Relaxed structures from a DFT study of Rh on Si's site at the perfect 60° dislocation in Si (Fd-3m)

They can include metastable forms and reference structures, such as a clean host or a free molecule. Learned potentials proposed many of the starting structures, and made any amorphous part.

The defect in the dipole's cell (RhSi575, net moment 1 μB), relaxed in r2SCAN:
576
Lattice="18.2425 -18.9558 -1.0481 21.6862 18.9558 0.6063 0 0 15.3992" pbc="T T T"
Si 23.826 -0.401 -0.181
Si 25.966 0.442 -0.192
Si 17.626 -2.76 -0.062
Si 19.833 -16.197 0.008
Si 22.114 -15.394 0.021
Si 20.049 -6.72 0.05
Si 22.261 -5.924 0.049
Si 15.475 -3.595 0.005
Si 22.107 -3.558 -0.034
Si 24.316 -2.739 -0.013
Si 15.494 -15.438 0.065
Si 15.644 -13.086 0.133
Si 22.28 -13.028 0.07
Si 17.849 -12.25 0.087
Si 24.551 -12.264 0.111
Si 17.892 -9.891 0.105
Si 24.597 -9.871 0.107
Si 20.103 -9.083 0.081
Si 13.497 -6.833 0.144
Si 26.844 -6.647 0.122
Si 15.64 -5.95 0.085
Si 29.098 -3.304 0.14
Si 11.292 -3.178 0.141
Si 13.54 -9.152 0.173
Si 26.852 -9.072 0.167
Si 29.095 -5.757 0.185
Si 11.339 -9.884 0.34
Si 31.538 -2.636 0.349
Si 10.887 -0.929 0.329
Si 32.237 -0.328 0.445
Si 9.122 -6.141 0.48
Si 38.8 -0.426 0.51
Si 34.513 0.39 0.515
Si 6.904 -6.78 0.603
Si 9.136 -3.854 0.587
Si 34.961 2.726 0.727
Si 4.978 -2.739 0.754
Si 30.801 3.84 0.894
Si 33.03 6.765 0.878
Si 5.427 -0.403 0.967
Si 7.702 0.316 1.036
Si 1.143 0.419 0.972
Si 30.814 6.126 1
Si 8.399 2.624 1.132
Si 28.59 9.87 1.138
Si 29.052 0.915 1.152
Si 28.645 3.164 1.339
Si 10.84 3.291 1.341
Si 10.84 5.745 1.295
Si 26.439 6.817 1.337
Si 13.081 9.059 1.312
Si 26.388 9.135 1.306
Si 24.295 13.073 1.347
Si 17.666 5.93 1.432
Si 24.298 5.931 1.396
Si 13.091 6.635 1.359
Si 19.891 6.711 1.438
Rh 19.836 9.043 1.394
Si 15.334 9.861 1.372
Si 21.998 9.871 1.377
Si 22.078 12.24 1.396
Si 15.382 12.253 1.37
Si 17.648 13.024 1.412
Si 24.442 15.427 1.416
Si 15.624 2.737 1.496
Si 22.313 2.745 1.545
Si 17.845 3.546 1.517
Si 24.464 3.579 1.476
Si 17.826 15.39 1.462
Si 20.107 16.189 1.474
Si 13.976 -0.448 1.673
Si 20.54 -0.413 1.728
Si 16.121 0.395 1.663
Si 22.719 0.401 1.737
Si 27.19 -0.293 1.756
Si 18.768 -15.397 1.945
Si 18.755 -3.567 1.88
Si 25.547 -3.496 1.944
Si 14.376 -2.803 1.924
Si 20.941 -2.761 1.869
Si 16.535 -16.242 1.969
Si 18.937 -13.037 2.001
Si 21.174 -12.233 1.996
Si 21.223 -9.866 2.005
Si 16.796 -9.098 2.035
Si 23.46 -9.076 2.022
Si 16.737 -6.744 2.011
Si 23.422 -6.697 1.985
Si 18.922 -5.928 1.967
Si 25.656 -5.881 2.023
Si 12.361 -3.902 2.046
Si 27.788 -2.608 2.001
Si 14.582 -12.266 2.066
Si 14.612 -9.928 2.094
Si 27.974 -9.921 2.111
Si 30.227 -6.621 2.135
Si 12.433 -6.186 2.121
Si 32.513 -5.883 2.243
Si 10.234 -9.163 2.303
Si 32.638 -3.498 2.281
Si 34.98 -2.766 2.347
Si 31.176 0.708 2.266
Si 10.226 -6.861 2.365
Si 35.509 -0.438 2.437
Si 5.855 -5.957 2.55
Si 8.115 -2.947 2.547
Si 37.774 0.378 2.454
Si 5.925 -3.629 2.647
Si 33.967 3.606 2.67
Si 10.84 -0.897 2.775
Si 31.76 2.933 2.76
Si 34.062 5.938 2.774
Si 2.187 -0.391 2.897
Si 4.471 0.414 2.935
Si 8.561 -0.664 2.956
Si 4.957 2.749 2.993
Si 29.719 6.828 2.975
Si 29.691 9.132 3.034
Si 7.3 3.471 3.059
Si 7.422 5.861 3.092
Si 27.552 6.049 3.243
Si 9.709 6.601 3.197
Si 11.961 9.903 3.22
Si 25.286 9.943 3.211
Si 12.146 2.624 3.321
Si 14.28 5.874 3.306
Si 23.192 6.718 3.319
Si 16.487 9.058 3.287
Si 23.103 9.068 3.301
Si 18.739 9.847 3.281
Si 18.776 12.225 3.314
Si 25.331 12.268 3.26
Si 21.006 13.035 3.332
Si 25.564 2.795 3.42
Si 14.394 3.492 3.386
Si 27.651 3.724 3.372
Si 21.008 5.913 3.371
Si 16.515 6.684 3.351
Si 21.181 15.395 3.388
Si 23.421 16.229 3.37
Si 12.686 0.305 3.501
Si 18.993 2.747 3.467
Si 21.178 3.545 3.451
Si 17.221 -0.422 3.631
Si 19.388 0.397 3.625
Si 23.931 -0.391 3.686
Si 26.098 0.487 3.686
Si 22.111 -3.553 3.816
Si 17.634 -2.767 3.795
Si 24.327 -2.739 3.84
Si 19.834 -16.194 3.859
Si 15.479 -15.437 3.901
Si 22.111 -15.386 3.87
Si 22.279 -13.023 3.919
Si 17.847 -12.252 3.934
Si 20.103 -9.083 3.929
Si 20.051 -6.718 3.896
Si 15.638 -5.957 3.94
Si 22.264 -5.92 3.897
Si 15.485 -3.6 3.85
Si 11.214 -2.998 3.856
Si 15.638 -13.081 3.971
Si 24.55 -12.26 3.958
Si 17.891 -9.891 3.953
Si 24.596 -9.87 3.956
Si 26.851 -9.072 4.015
Si 13.509 -6.873 4.048
Si 26.841 -6.649 3.971
Si 29.09 -5.762 4.031
Si 29.084 -3.312 3.982
Si 13.542 -9.185 4.052
Si 11.335 -9.908 4.195
Si 31.506 -2.642 4.188
Si 32.067 -0.307 4.207
Si 9.129 -6.096 4.317
Si 34.411 0.402 4.324
Si 6.912 -6.753 4.444
Si 9.127 -3.796 4.411
Si 38.812 -0.434 4.365
Si 5.003 -2.74 4.621
Si 34.936 2.727 4.561
Si 33.02 6.737 4.736
Si 1.132 0.425 4.816
Si 30.809 3.781 4.769
Si 5.527 -0.415 4.858
Si 30.804 6.08 4.862
Si 7.872 0.294 4.974
Si 8.432 2.629 4.992
Si 28.583 9.894 4.976
Si 10.846 5.748 5.15
Si 26.424 6.859 5.131
Si 26.371 9.168 5.122
Si 10.854 3.298 5.2
Si 24.298 5.938 5.244
Si 13.095 6.635 5.211
Si 13.093 9.057 5.158
Si 19.845 9.06 5.236
Si 15.353 9.858 5.221
Si 22.044 9.884 5.234
Si 15.391 12.246 5.218
Si 22.09 12.243 5.248
Si 24.298 13.072 5.211
Si 15.609 2.722 5.344
Si 28.723 2.984 5.326
Si 24.452 3.584 5.332
Si 17.671 5.903 5.287
Si 19.884 6.698 5.288
Si 17.661 13 5.259
Si 17.836 15.371 5.304
Si 24.46 15.427 5.281
Si 20.108 16.185 5.323
Si 22.306 2.749 5.391
Si 17.825 3.536 5.369
Si 13.839 -0.504 5.497
Si 16.007 0.374 5.499
Si 20.553 -0.416 5.56
Si 22.718 0.405 5.554
Si 18.76 -3.572 5.734
Si 20.944 -2.763 5.72
Si 27.252 -0.319 5.682
Si 16.52 -16.239 5.81
Si 18.76 -15.401 5.793
Si 21.171 -12.236 5.847
Si 23.418 -6.702 5.836
Si 18.929 -5.93 5.818
Si 12.286 -3.739 5.809
Si 25.544 -3.507 5.798
Si 14.373 -2.813 5.763
Si 18.933 -13.041 5.851
Si 14.599 -12.281 5.922
Si 21.22 -9.869 5.856
Si 16.8 -9.097 5.886
Si 23.459 -9.081 5.873
Si 16.744 -6.742 5.861
Si 12.382 -6.065 5.937
Si 25.653 -5.889 5.876
Si 27.791 -2.639 5.86
Si 14.628 -9.954 5.954
Si 27.98 -9.916 5.958
Si 30.231 -6.615 5.982
Si 10.231 -9.146 6.14
Si 32.518 -5.875 6.087
Si 32.641 -3.486 6.12
Si 10.214 -6.843 6.204
Si 34.984 -2.769 6.186
Si 35.472 -0.432 6.243
Si 31.376 0.65 6.225
Si 37.754 0.381 6.284
Si 5.874 -5.952 6.407
Si 8.178 -2.947 6.42
Si 29.098 0.883 6.407
Si 5.971 -3.62 6.512
Si 34.01 3.613 6.535
Si 31.82 2.933 6.634
Si 34.079 5.942 6.631
Si 2.166 -0.388 6.727
Si 4.431 0.427 6.745
Si 4.957 2.755 6.835
Si 29.708 6.848 6.814
Si 8.762 -0.722 6.914
Si 7.301 3.486 6.899
Si 7.422 5.871 6.937
Si 29.689 9.149 6.871
Si 9.709 6.608 7.045
Si 27.578 3.893 7.135
Si 27.502 6.176 7.059
Si 23.138 9.084 7.15
Si 11.969 9.908 7.067
Si 25.319 9.917 7.086
Si 25.353 12.254 7.115
Si 12.148 2.592 7.18
Si 14.389 3.48 7.238
Si 14.279 5.865 7.158
Si 21.016 5.91 7.217
Si 16.513 6.68 7.197
Si 23.198 6.731 7.17
Si 16.478 9.059 7.156
Si 18.709 9.854 7.168
Si 18.767 12.217 7.183
Si 21.001 13.028 7.181
Si 21.172 15.387 7.237
Si 23.404 16.233 7.213
Si 18.997 2.744 7.314
Si 25.566 2.793 7.258
Si 21.181 3.55 7.304
Si 17.219 -0.421 7.446
Si 12.748 0.277 7.425
Si 23.826 -0.403 7.521
Si 19.396 0.396 7.455
Si 25.965 0.442 7.509
Si 17.624 -2.763 7.638
Si 19.833 -16.198 7.707
Si 22.114 -15.394 7.72
Si 20.049 -6.721 7.749
Si 22.26 -5.924 7.748
Si 15.473 -3.599 7.705
Si 22.107 -3.56 7.667
Si 24.316 -2.74 7.687
Si 15.494 -15.44 7.764
Si 15.644 -13.087 7.833
Si 22.28 -13.028 7.769
Si 17.849 -12.251 7.786
Si 24.552 -12.265 7.81
Si 17.891 -9.892 7.804
Si 24.6 -9.871 7.807
Si 20.102 -9.084 7.78
Si 13.495 -6.835 7.843
Si 26.846 -6.647 7.822
Si 15.638 -5.952 7.785
Si 29.1 -3.306 7.84
Si 11.292 -3.179 7.842
Si 13.535 -9.153 7.871
Si 26.856 -9.071 7.866
Si 29.099 -5.759 7.885
Si 11.334 -9.884 8.038
Si 31.542 -2.639 8.049
Si 10.886 -0.93 8.029
Si 32.238 -0.331 8.145
Si 9.122 -6.14 8.18
Si 38.799 -0.429 8.21
Si 34.515 0.382 8.215
Si 6.906 -6.779 8.302
Si 9.136 -3.854 8.286
Si 34.962 2.72 8.428
Si 4.978 -2.738 8.454
Si 30.8 3.841 8.594
Si 33.028 6.765 8.577
Si 5.426 -0.404 8.666
Si 7.702 0.315 8.735
Si 1.142 0.418 8.671
Si 30.812 6.127 8.699
Si 8.399 2.623 8.832
Si 28.592 9.87 8.838
Si 29.051 0.916 8.852
Si 28.644 3.165 9.039
Si 10.839 3.29 9.04
Si 10.84 5.743 8.995
Si 26.437 6.821 9.036
Si 13.087 9.057 9.013
Si 26.393 9.139 9.006
Si 24.293 13.075 9.048
Si 17.675 5.907 9.132
Si 24.296 5.936 9.096
Si 13.091 6.632 9.058
Si 19.885 6.704 9.131
Si 19.837 9.064 9.099
Si 15.341 9.858 9.071
Si 22.041 9.88 9.076
Si 15.388 12.25 9.07
Si 22.089 12.238 9.094
Si 17.658 13.012 9.111
Si 24.444 15.427 9.116
Si 15.62 2.722 9.195
Si 22.313 2.746 9.245
Si 17.828 3.542 9.215
Si 24.462 3.583 9.176
Si 17.83 15.379 9.16
Si 20.108 16.187 9.174
Si 13.972 -0.46 9.373
Si 20.54 -0.414 9.428
Si 16.111 0.385 9.362
Si 22.717 0.404 9.437
Si 27.19 -0.293 9.456
Si 18.768 -15.397 9.644
Si 18.754 -3.569 9.579
Si 25.547 -3.496 9.644
Si 14.372 -2.81 9.625
Si 20.939 -2.762 9.569
Si 16.535 -16.243 9.669
Si 18.937 -13.038 9.701
Si 21.174 -12.233 9.695
Si 21.223 -9.866 9.704
Si 16.794 -9.1 9.734
Si 23.461 -9.076 9.721
Si 16.736 -6.746 9.71
Si 23.422 -6.698 9.685
Si 18.92 -5.929 9.666
Si 25.656 -5.881 9.723
Si 12.358 -3.908 9.746
Si 27.789 -2.608 9.7
Si 14.581 -12.267 9.766
Si 14.61 -9.929 9.792
Si 27.977 -9.921 9.811
Si 30.23 -6.623 9.836
Si 12.431 -6.19 9.821
Si 32.517 -5.886 9.943
Si 10.232 -9.164 10.005
Si 32.64 -3.501 9.983
Si 34.985 -2.776 10.048
Si 31.176 0.708 9.965
Si 10.224 -6.863 10.065
Si 35.512 -0.445 10.139
Si 8.117 -2.947 10.246
Si 37.775 0.376 10.154
Si 5.858 -5.956 10.25
Si 5.928 -3.628 10.347
Si 33.967 3.606 10.368
Si 10.839 -0.898 10.475
Si 31.76 2.933 10.459
Si 34.061 5.938 10.472
Si 2.186 -0.393 10.597
Si 4.471 0.415 10.635
Si 8.561 -0.664 10.656
Si 4.957 2.749 10.693
Si 29.717 6.829 10.675
Si 29.69 9.132 10.736
Si 7.3 3.471 10.759
Si 7.422 5.861 10.792
Si 27.551 6.051 10.942
Si 9.709 6.601 10.896
Si 11.966 9.902 10.92
Si 25.303 9.942 10.924
Si 12.146 2.623 11.021
Si 14.282 5.873 11.004
Si 16.516 6.686 11.043
Si 23.189 6.728 11.019
Si 16.479 9.064 11.008
Si 23.134 9.082 10.992
Si 18.711 9.857 11.029
Si 18.771 12.221 11.035
Si 25.337 12.268 10.957
Si 21.007 13.03 11.029
Si 25.564 2.797 11.117
Si 14.393 3.491 11.083
Si 21.175 3.556 11.149
Si 27.65 3.726 11.072
Si 21.008 5.914 11.062
Si 21.181 15.389 11.088
Si 23.42 16.228 11.07
Si 12.685 0.304 11.2
Si 18.993 2.745 11.161
Si 17.22 -0.425 11.329
Si 19.384 0.398 11.323
Si 23.93 -0.388 11.384
Si 26.098 0.488 11.384
Si 22.111 -3.553 11.514
Si 17.632 -2.768 11.494
Si 24.326 -2.738 11.539
Si 19.834 -16.194 11.559
Si 15.479 -15.437 11.6
Si 22.111 -15.386 11.57
Si 22.279 -13.023 11.619
Si 17.847 -12.252 11.634
Si 20.103 -9.083 11.628
Si 20.05 -6.718 11.595
Si 15.638 -5.958 11.64
Si 22.264 -5.92 11.596
Si 15.485 -3.603 11.55
Si 11.214 -2.999 11.555
Si 15.638 -13.082 11.671
Si 24.549 -12.26 11.657
Si 17.891 -9.891 11.652
Si 24.596 -9.87 11.655
Si 26.85 -9.072 11.714
Si 13.509 -6.875 11.747
Si 26.841 -6.649 11.67
Si 29.09 -5.762 11.73
Si 29.084 -3.312 11.681
Si 13.543 -9.186 11.752
Si 11.336 -9.908 11.895
Si 31.506 -2.642 11.887
Si 32.067 -0.307 11.906
Si 9.131 -6.095 12.018
Si 34.411 0.402 12.023
Si 6.914 -6.752 12.144
Si 9.127 -3.796 12.111
Si 38.812 -0.434 12.066
Si 5.004 -2.739 12.32
Si 34.936 2.727 12.26
Si 33.019 6.738 12.435
Si 1.132 0.425 12.516
Si 30.809 3.781 12.469
Si 5.527 -0.415 12.557
Si 30.804 6.081 12.561
Si 7.872 0.294 12.673
Si 8.432 2.629 12.693
Si 28.59 9.895 12.686
Si 10.846 5.748 12.849
Si 26.425 6.86 12.833
Si 26.379 9.17 12.829
Si 10.855 3.298 12.899
Si 24.299 5.941 12.937
Si 13.095 6.635 12.909
Si 13.09 9.057 12.868
Si 15.347 9.858 12.924
Si 22.046 9.882 12.923
Si 15.389 12.246 12.926
Si 22.093 12.242 12.945
Si 24.3 13.072 12.908
Si 15.609 2.723 13.041
Si 28.723 2.984 13.025
Si 24.453 3.586 13.03
Si 17.67 5.905 12.981
Si 19.882 6.701 12.982
Si 19.844 9.063 12.966
Si 17.66 12.999 12.962
Si 17.837 15.371 13.019
Si 24.461 15.427 12.98
Si 20.109 16.183 13.022
Si 22.304 2.757 13.086
Si 17.824 3.538 13.063
Si 13.84 -0.503 13.195
Si 16.008 0.375 13.196
Si 20.553 -0.414 13.256
Si 22.716 0.41 13.253
Si 18.76 -3.57 13.432
Si 20.944 -2.761 13.418
Si 27.252 -0.319 13.38
Si 16.52 -16.238 13.51
Si 18.76 -15.4 13.492
Si 21.171 -12.236 13.546
Si 23.418 -6.702 13.535
Si 18.929 -5.929 13.517
Si 12.286 -3.739 13.509
Si 25.543 -3.506 13.497
Si 14.374 -2.812 13.462
Si 18.933 -13.04 13.55
Si 14.6 -12.28 13.622
Si 21.219 -9.869 13.555
Si 16.802 -9.097 13.586
Si 23.458 -9.081 13.572
Si 16.745 -6.741 13.561
Si 12.383 -6.065 13.637
Si 25.652 -5.889 13.575
Si 27.79 -2.639 13.559
Si 14.63 -9.953 13.654
Si 27.975 -9.916 13.659
Si 30.226 -6.614 13.683
Si 10.237 -9.146 13.843
Si 32.512 -5.873 13.788
Si 32.637 -3.483 13.822
Si 10.216 -6.843 13.904
Si 34.98 -2.761 13.887
Si 35.47 -0.426 13.945
Si 31.376 0.651 13.924
Si 37.754 0.382 13.984
Si 5.874 -5.952 14.107
Si 8.178 -2.948 14.121
Si 29.098 0.883 14.106
Si 5.97 -3.621 14.212
Si 34.01 3.615 14.233
Si 31.821 2.934 14.333
Si 34.079 5.943 14.329
Si 2.167 -0.387 14.428
Si 4.432 0.427 14.445
Si 4.957 2.755 14.535
Si 29.71 6.848 14.514
Si 8.762 -0.722 14.614
Si 7.3 3.486 14.599
Si 7.421 5.871 14.637
Si 29.696 9.149 14.574
Si 9.709 6.608 14.745
Si 27.579 3.892 14.835
Si 27.504 6.175 14.758
Si 23.116 9.073 14.844
Si 11.961 9.908 14.768
Si 25.31 9.918 14.793
Si 25.351 12.253 14.814
Si 12.15 2.593 14.88
Si 14.392 3.483 14.936
Si 14.277 5.868 14.856
Si 21.014 5.922 14.908
Si 16.512 6.682 14.89
Si 23.202 6.723 14.871
Si 16.482 9.058 14.871
Si 18.73 9.852 14.911
Si 18.775 12.228 14.905
Si 21.005 13.031 14.877
Si 21.175 15.392 14.938
Si 23.406 16.234 14.912
Si 18.995 2.748 15.008
Si 25.566 2.792 14.955
Si 21.18 3.549 15.007
Si 17.221 -0.416 15.144
Si 12.749 0.279 15.124
Si 19.4 0.398 15.153
